Formula & Space group & Case & Theory & Remark & Result \\
\hline
ZnMgO2 & Pmn21, No. 31 & - & DFT-PBE & - & volume 12.3 Å³/atom \\
InAlPAs & Pmm2 & - & DFT-PBEsol & - & volume 24.1 Å³/atom \\
Zn2CdMgS4 & Amm2, No. 38 & - & DFT-PBEsol & - & hole mass (harmonic mean over directions) 0.409 m_e; shear modulus (Hill average) 24.03 GPa; Young's modulus (Hill average) 64.54 GPa; Poisson's ratio (Hill average) 0.343; longitudinal speed of sound in a polycrystal 5.109 km/s \\
WNbS2Te2 & - & sheet, -0.5% biaxial strain in its plane & DFT-PBEsol & doubtful & work function 4.85 eV \\
SnO2 & P42/mnm, No. 136 & on the lattice of RuO2 & DFT (LDA) & - & lowest optical phonon at the zone centre (negative if imaginary) -221.4 cm⁻¹ \\
EuScCu12As7 & P-6 & - & PBE+U & - & largest spin moment on one atom 6.700 μB \\
AlGa2PAs2 & Imm2, No. 44 & +1% biaxial strain in the (001) plane, other dimensions held & DFT-PBE & - & hole mass (harmonic mean over directions) 0.165 m_e; energy relative to the unstrained cell 2.001 meV/atom; mean in-plane stress, positive in tension 1.502 GPa \\
HfTi4N5 & I4/m & +1% uniaxial strain along [001] & DFT-r2SCAN & - & volume 10.1 Å³/atom \\
Sn2Ag5Zr & Pmm2, No. 25 & +1% biaxial strain in the (100) plane & DFT-r2SCAN & - & lattice constant a 4.664 Å; lattice constant b 5.990 Å; lattice constant c 5.686 Å; density 9.072 g/cm³; mean distance to the nearest neighbour 2.925 Å; shortest distance from Sn to its first shell of neighbours 2.923 Å \\
ZrGe3O8 & Cmmm, No. 65 & - & MACE-MPA-0 (machine-learned potential) & - & bulk modulus 184 GPa \\
Cd2SSe & P4/mmm, No. 123 & -1.6% uniaxial strain along [001] & DFT-PBEsol & without LO-TO splitting & highest zone-center phonon 219 cm-1 \\
TaWCSi & R3m, No. 160 & - & DFT-r2SCAN & - & lattice constant a 3.105 Å; lattice constant c 19.47 Å; density 12.40 g/cm³; mean distance to the nearest neighbour 2.272 Å \\